Ca2CoSn8 (P4/mmm)
functional: vdW-DF3-opt1
density of states N(E) averaged over approximately E_F ± 0.4 eV: 0.469 states/eV per atom

hexagonal Fe3Sn, In replacing Fe, 1 out of 18
functional: r2SCAN
substitutional energy: 1.3 eV

TaNb2Mo3 (P4/mmm), V substituting for Nb, 1 in 8
functional: HSE06
remark: doubtful: it includes the strain energy of another functional's geometry
substitutional energy: 0.3 eV

Ga2Al3PAs4 (R3m)
functional: GW (G0W0 from r2SCAN)
theoretical largest E_g near the Fermi energy: 2.079 eV
theoretical gap between the highest occupied and lowest unoccupied levels: 2.079 eV

V2Fe3Pt3 (Pmmm), neutral Fe vacancy (site 3 of 3), 32-atom cell
functional: BEEF-vdW
remark: doubtful
density of states N(E) averaged over approximately E_F ± 0.4 eV: 0.794 states/eV per atom
degree of spin polarisation around E_F: -74.68 %
net spin magnetization integrated over the cell: 12.52 μB
highest spin magnetic moment among all atomic sites: 2.623 μB

Cs2Sr2AsBi (P4mm), neutral As self-interstitial, calculated in a cell of 24 atoms
functional: HSE06
largest atomic shift in the host crystal: 0.867 Å

Au8In (C2/m), (100) slab, 8.6 Å thick
functional: HSE12s
work function φ: 4.9 eV

Mg2Pb5Se7 (P-1), neutral Mg self-interstitial, relative to the pure elements, supercell of 28 atoms
functional: r2SCAN
formation enthalpy: 1.0 eV

Ta2MoVS8 (Pmm2)
functional: vdW-DF-C09
remark: doubtful: it includes the strain energy of another functional's geometry
formation enthalpy: -1.3 eV atom⁻¹

CdHg2Se3 (Cmc21)
functional: HSE06
average electron effective mass: 0.04 m₀

half-Heusler TiRhSb (F-43m), Sc replacing Ti, 1 out of 8
functional: HSE06
theoretical largest E_g near the Fermi energy: 1.225 eV
theoretical gap between the highest occupied and lowest unoccupied levels: 0.000 eV

MnAu3 (I4/mmm), (100) surface, 6.0 Å film
functional: LDA
net magnetic moment μ: 1.1 μB per atom

ScCuIn (P63/mmc), neutral In-site vacancy, relative to the pure elements, supercell of 36 atoms
functional: PBEsol
formation enthalpy: 2.3 eV

La4PSe2S (I4/mmm)
functional: HSE06
compression modulus: 78 GPa

W2Ti3V3Si8 (Pmm2), Mn substituting for W (next to 6 Si, 2 Ti and 4 W), 1 in 4
functional: HSE06
remark: doubtful: it relaxed to a cell whose proportions differ from the given one's by over 8%
density of states N(E) averaged over approximately E_F ± 0.4 eV: 0.391 states/eV per atom

Lu5Sn3O (Fmmm), N replacing O, 1 out of 4
functional: PBEsol
density of states N(E) averaged over approximately E_F ± 0.4 eV: 0.570 states/eV per atom